Computed values

Within r²SCAN+U, PuTa4O11 (P6322, no. 182) is found to have a plasma frequency of 0.81 eV, a rms Fermi velocity of 1.14 ×10⁵ m/s, a resistivity times mean free path of 96.9 ×10⁻¹⁶ Ω m², a lowest plasma frequency of 0.51 eV, a highest plasma frequency of 1.21 eV and a resistivity times mean free path along best axis of 48.5 ×10⁻¹⁶ Ω m².

Ba3Pu2O7 (I4/mmm, no. 139) was studied in r²SCAN, where its nearest neighbours (Pu–O) equals 2.20 Å and its nearest neighbours (Ba–O) equals 2.54 Å.

LaSe2F (Pm, no. 6) was studied in r²SCAN, where its r2SCAN gap without the coupling equals 0.75 eV.

NaMoTeO6 (P-31c, no. 163) was studied in r²SCAN, where its Curie Weiss temperature equals -136 K.

Within r²SCAN+U, RbBe2VF8 (R-3, no. 148) is found to have a Curie temperature of 0.22 K, a mean field temperature of 0.45 K, a Curie Weiss temperature of 0.45 K and a magnon bandwidth of 0.18 meV.

RbNaTl2Cl8 (I-4, no. 82) was studied in r²SCAN+rVV10, where its hole mass (in the ab plane) equals 4.6 m_e and its hole mass (along c) equals 50 m_e.

YIn3Se6 (P21/m, no. 11) was studied in r²SCAN+rVV10, where its distance to the next valence band equals 0.23 eV.

Pd3Pt5 (P4/mmm) was studied in r²SCAN, where its absorption of a small sphere in water (400 to 700 nm) equals 12 μm²/μm³ and its absorption of a small sphere in water (700 to 1350 nm) equals 2.1 μm²/μm³.

MoCrRh6 (P4/mmm, no. 123) was studied in r²SCAN, where its absorption of a small sphere in water (400 to 700 nm) equals 6.8 μm²/μm³ and its absorption of a small sphere in water (700 to 1350 nm) equals 2.4 μm²/μm³.

VMnFeIr (F-43m, no. 216) was studied in r²SCAN, where its absorption of a small sphere in water (400 to 700 nm) equals 9.0 μm²/μm³ and its absorption of a small sphere in water (700 to 1350 nm) equals 2.7 μm²/μm³.

Within r²SCAN+rVV10, C10H30N4NiO6 (P-1, no. 2) is found to have a formation energy of -0.47 eV per atom.

Within r²SCAN, PtAg3 (C2/m) is found to have a plasma frequency of 6.61 eV, a rms Fermi velocity of 9.34 ×10⁵ m/s, a resistivity times mean free path of 10.8 ×10⁻¹⁶ Ω m², a lowest plasma frequency of 6.11 eV, a highest plasma frequency of 7.16 eV and a resistivity times mean free path along best axis of 8.59 ×10⁻¹⁶ Ω m².